[PBEsol] Fe4ScAs2(100) (P4_2/mnm), 6.9-Å-thick slab: avg. NN distance rNN = 2.360 Å, geometric slab thickness excluding atomic radii = 6.574 Å, minimum interatomic distance = 2.277 Å
[PBEsol] Pd2PtFe9(0001) (P-3m1), 6.4-Å-thick slab: avg. NN distance rNN = 2.554 Å, geometric slab thickness excluding atomic radii = 4.356 Å, minimum interatomic distance = 2.536 Å
[r²SCAN] Ni3Ba(11-20) (P6_3/mmc), 10.2-Å-thick slab: avg. NN distance rNN = 2.459 Å, geometric slab thickness excluding atomic radii = 9.038 Å, minimum interatomic distance = 2.301 Å
[HSE06] cadmium(II) selenide (CdSe) (Pmmn), (100) surface, 10.8-Å-thick slab: avg. NN distance rNN = 2.623 Å, geometric slab thickness excluding atomic radii = 9.044 Å, minimum interatomic distance = 2.574 Å
[PBEsol] Hg3Eu(0001) (P6_3/mmc), 5.0-Å-thick slab (remark: not the ground state): avg. NN distance rNN = 3.119 Å, geometric slab thickness excluding atomic radii = 2.822 Å, minimum interatomic distance = 3.096 Å
[PBEsol] IrMnCrSi, slab model of the (110) surface, thickness of about 8 Å, with substitution of the outermost Cr by V (remark: doubtful): avg. NN distance rNN = 2.477 Å, geometric thickness (center to center of the outermost atoms) = 6.411 Å, substituent–host NN distance in the slab = 2.484 Å
[r²SCAN] Al3Ca2(100) (Fdd2), 7.6-Å-thick slab: avg. NN distance rNN = 2.833 Å, geometric slab thickness excluding atomic radii = 6.215 Å, minimum interatomic distance = 2.582 Å
[r²SCAN+D3(BJ)] GeSeTe (P3m1), two-dimensional (2D) nanosheet, 1 monolayer: avg. NN distance rNN = 2.648 Å, geometric thickness (center to center of the outermost atoms) = 3.261 Å, cell length a = 3.690 Å
[PBEsol] MnFeAl2 (Cmcm), (110) surface, 4.1 Å film: avg. NN distance rNN = 2.542 Å, geometric slab thickness excluding atomic radii = 2.669 Å, minimum interatomic distance = 2.530 Å
[PBEsol] YTi2Ir2, (100) film, about 8 Å thick (on the ordered crystal's own axes), with Co for the outermost Ir: avg. NN distance rNN = 2.432 Å, geometric thickness (center to center of the outermost atoms) = 6.119 Å, substituent–host NN distance in the slab = 2.176 Å
[r²SCAN] GaInPdBa(11-20) (R3m), 8.9-Å-thick slab: avg. NN distance rNN = 2.780 Å, geometric slab thickness excluding atomic radii = 7.442 Å, minimum interatomic distance = 2.527 Å
[r²SCAN] AuPtRhTi(100) (I-4m2), 9.9-Å-thick slab: avg. NN distance rNN = 2.695 Å, geometric slab thickness excluding atomic radii = 8.319 Å, minimum interatomic distance = 2.622 Å
[r²SCAN+D3(BJ)] SnNbHfS6 (P312), two-dimensional (2D) nanosheet, N = 2 layers: avg. NN distance rNN = 2.475 Å, geometric thickness (center to center of the outermost atoms) = 8.657 Å, average layer spacing d_avg = 5.803 Å
[r²SCAN] In3GaP2Sb2 (R3m), (11-20) surface, 6.5 Å film: avg. NN distance rNN = 2.571 Å, geometric slab thickness excluding atomic radii = 5.288 Å, minimum interatomic distance = 2.311 Å
[r²SCAN] Au3Y2Ca2(10-11) (R-3m), 8.5-Å-thick slab: avg. NN distance rNN = 2.941 Å, geometric slab thickness excluding atomic radii = 7.684 Å, minimum interatomic distance = 2.888 Å
[r²SCAN] WPd4 (R-3m), (10-11) surface, 7.1 Å film: avg. NN distance rNN = 2.673 Å, geometric slab thickness excluding atomic radii = 6.604 Å, minimum interatomic distance = 2.630 Å
[r²SCAN] Bi2AuPt(11-20) (R-3m), 4.0-Å-thick slab: avg. NN distance rNN = 2.670 Å, geometric slab thickness excluding atomic radii = 2.083 Å, minimum interatomic distance = 2.641 Å
[PBEsol] AlInS2(100) (C2), 20.0-Å-thick slab: avg. NN distance rNN = 2.404 Å, geometric slab thickness excluding atomic radii = 19.80 Å, minimum interatomic distance = 2.244 Å
[r²SCAN] Ag3AuLa3(100) (Imm2), 7.4-Å-thick slab: avg. NN distance rNN = 2.930 Å, geometric slab thickness excluding atomic radii = 5.770 Å, minimum interatomic distance = 2.777 Å
[HSE06] wurtsalt ZrZnN2(11-20) (P3m1), 6.5-Å-thick slab: avg. NN distance rNN = 1.945 Å, geometric slab thickness excluding atomic radii = 5.161 Å, minimum interatomic distance = 1.845 Å
[PBEsol] CaY4Pt5, (101) film, about 10 Å thick ({510} on the underlying cubic axes), with Ni for the outermost Pt: avg. NN distance rNN = 2.789 Å, geometric thickness (center to center of the outermost atoms) = 9.010 Å, substituent–host NN distance in the slab = 2.626 Å
[HSE06] AlIn2P3(110) (Cmc2_1), 11.9-Å-thick slab: avg. NN distance rNN = 2.429 Å, geometric slab thickness excluding atomic radii = 11.58 Å, minimum interatomic distance = 2.301 Å
[PBEsol] ZrBaN2, slab model of the (100) surface, thickness of about 10 Å, with substitution of the outermost Ba by Ca: avg. NN distance rNN = 2.166 Å, geometric thickness (center to center of the outermost atoms) = 8.180 Å, substituent–host NN distance in the slab = 2.277 Å
[HSE06] Zn2PAt (I-42d), (110) surface, 4.2 Å film: avg. NN distance rNN = 2.381 Å, geometric slab thickness excluding atomic radii = 2.653 Å, minimum interatomic distance = 2.254 Å
[PBEsol] rubidium hexachlorohafnate (Rb2HfCl6), slab model of the (10-11) surface, ~12 Å slab cut parallel to {111} of the cubic parent structure, with Cs occupying the outermost Rb sites: avg. NN distance rNN = 2.681 Å, geometric thickness (center to center of the outermost atoms) = 8.644 Å, substituent–host NN distance in the slab = 3.523 Å
[r²SCAN] Cu2Sr3O5(010) (Immm), 3.9-Å-thick slab: avg. NN distance rNN = 2.057 Å, geometric slab thickness excluding atomic radii = 3.000 Å, minimum interatomic distance = 1.885 Å
[r²SCAN] WSc(001) (P4/nmm), 22.5-Å-thick slab: avg. NN distance rNN = 2.781 Å, geometric slab thickness excluding atomic radii = 19.99 Å, minimum interatomic distance = 2.672 Å
[r²SCAN] silver indium diselenide (AgInSe2) (R-3m), (11-20) surface, 9.9-Å-thick slab: avg. NN distance rNN = 2.659 Å, geometric slab thickness excluding atomic radii = 8.122 Å, minimum interatomic distance = 2.606 Å
[r²SCAN] Ba2YMoO6 (Fm-3m), (110) surface, 5.9 Å film: avg. NN distance rNN = 2.093 Å, geometric slab thickness excluding atomic radii = 4.977 Å, minimum interatomic distance = 1.776 Å
[PBEsol] GaNiFe2(100) (I4/mmm), 3.5-Å-thick slab: avg. NN distance rNN = 2.384 Å, geometric slab thickness excluding atomic radii = 2.091 Å, minimum interatomic distance = 2.336 Å
[HSE06] AlIn2Sb3(010) (Imm2), 6.8-Å-thick slab: avg. NN distance rNN = 2.747 Å, geometric slab thickness excluding atomic radii = 4.902 Å, minimum interatomic distance = 2.713 Å
[PBEsol] ZnY5(110) (P4/mmm), 5.0-Å-thick slab: avg. NN distance rNN = 3.109 Å, geometric slab thickness excluding atomic radii = 2.333 Å, minimum interatomic distance = 2.883 Å